{"formula": "Ag2 As1 O4 Tl1", "sg": "I-42m", "xc": "HSE06@PBE", "calculated smallest direct gap [eV]": 3.230}
{"formula": "ordered NaTa0.5Nb0.5O3", "sg": "R3", "case": "under biaxial strain of -1.5% in the (0001) plane", "xc": "DFT-PBE", "remark": "doubtful", "hole mass (harmonic mean over directions) [m_e]": 2.536}
{"formula": "bcc sodium", "lab value": "bulk modulus = 6.4 GPa (298 K, isothermal)", "xc": "DFT-PBEsol", "bulk modulus [GPa]": 8}
{"formula": "TiPdSi2", "sg": "P21/m", "case": "-1.2% biaxial strain in the (100) plane", "xc": "PBEsol+SOC", "calculated band gap [eV]": 0.00}
{"formula": "Sc3RuIr2P3", "sg": "Amm2", "case": "+2% biaxial strain in the (010) plane", "xc": "DFT-r2SCAN", "volume [Å³/atom]": 15.5}
{"formula": "Sn3SiO8", "sg": "R-3", "case": "+1% biaxial strain in the (0001) plane, other dimensions held", "xc": "DFT-PBEsol", "remark": "doubtful", "hole mass (harmonic mean over directions) [m_e]": 2.442}
{"formula": "Pt3 S1 Se9 V2", "sg": "P3m1", "case": "+1.5% shear, axes [0001] and [1-100]", "xc": "PBE+D3(BJ)", "magnetic moment [μB/atom]": 0.17}
{"formula": "LiAu2", "sg": "Cmmm", "xc": "SevenNet-l3i5 (machine-learned potential)", "volume [Å³/atom]": 18.2}